| crystal | symmetry | method | result |
|---|---|---|---|
| RbLi3Se2 | C2/m | r2SCAN+rVV10 | ρ_calc 3.19 g/cm3; signed distance to the hull of all other phases (positive above) 43 meV per atom; cohesive energy per atom 3.21 eV atom⁻¹ |
| FeIrO4 | Cmmm | DFT-r2SCAN | ρ_calc 8.24 g/cm3; signed distance to the hull of all other phases (positive above) 1 meV per atom; cohesive energy per atom 5.05 eV atom⁻¹ |
| In3SeS3 | I-43m | DFT-r2SCAN | ρ_calc 5.30 g/cm3; signed distance to the hull of all other phases (positive above) 71 meV per atom; cohesive energy per atom 3.33 eV atom⁻¹; DOS at EF 0.27 per eV per atom |
| anti-ThCr2Si2-type Gd2BiO2 | - | DFT-r2SCAN | ρ_calc 8.85 g/cm3; signed distance to the hull of all other phases (positive above) -93 meV per atom; cohesive energy per atom 6.06 eV atom⁻¹; DOS at EF 0.13 per eV per atom |
| MgNb18Ga11 | C2 | DFT-r2SCAN | ρ_calc 8.08 g/cm3; signed distance to the hull of all other phases (positive above) 48 meV per atom; cohesive energy per atom 5.32 eV atom⁻¹; DOS at EF 0.40 per eV per atom |
| Ca3GaO | Pm-3m | DFT-r2SCAN | ρ_calc 3.15 g/cm3; cohesive energy per atom 3.90 eV atom⁻¹; DOS at EF 0.311 per eV per atom |
| Nb7Fe6 | R-3m | r2SCAN+rVV10 | ρ_calc 8.45 g/cm3; signed distance to the hull of all other phases (positive above) 10 meV per atom; cohesive energy per atom 5.94 eV atom⁻¹; DOS at EF 0.73 per eV per atom |
| RbV3O8 | P21/m | DFT-r2SCAN | ρ_calc 3.66 g/cm3; signed distance to the hull of all other phases (positive above) -8 meV per atom; cohesive energy per atom 5.65 eV atom⁻¹ |
| LiTiSi2O6 pyroxene | - | DFT-r2SCAN | ρ_calc 3.23 g/cm3; signed distance to the hull of all other phases (positive above) 1 meV per atom; cohesive energy per atom 6.24 eV atom⁻¹ |
| Ba3SrLa8F32 | P1 | PBE0 | ρ_calc 5.72 g/cm3; signed distance to the hull of all other phases (positive above) 19 meV per atom |
| Hf2Mn3Ir | P6_3/mmc | DFT-r2SCAN | ρ_calc 12.42 g/cm3; signed distance to the hull of all other phases (positive above) 23 meV per atom; cohesive energy per atom 5.39 eV atom⁻¹; DOS at EF 0.68 per eV per atom |
| Hf4ZrN4 | I4/m | DFT-r2SCAN | ρ_calc 12.24 g/cm3; signed distance to the hull of all other phases (positive above) 46 meV per atom; cohesive energy per atom 7.31 eV atom⁻¹; DOS at EF 0.42 per eV per atom |
| ScNbNi6 | P6_3/mmc | DFT-r2SCAN | ρ_calc 8.36 g/cm3; signed distance to the hull of all other phases (positive above) -3 meV per atom; cohesive energy per atom 5.14 eV atom⁻¹; DOS at EF 0.18 per eV per atom |
| TaRh4Zn3 | P4/mmm | DFT-r2SCAN | ρ_calc 11.80 g/cm3; signed distance to the hull of all other phases (positive above) -29 meV per atom; cohesive energy per atom 4.90 eV atom⁻¹; DOS at EF 0.20 per eV per atom |
| Fe6SnSi | P4/mmm | DFT-r2SCAN | ρ_calc 7.91 g/cm3; signed distance to the hull of all other phases (positive above) 98 meV per atom; cohesive energy per atom 4.51 eV atom⁻¹; DOS at EF 0.63 per eV per atom |
| TbAsO4 | I41/amd | r2SCAN+rVV10 | ρ_calc 6.29 g/cm3; signed distance to the hull of all other phases (positive above) 11 meV per atom |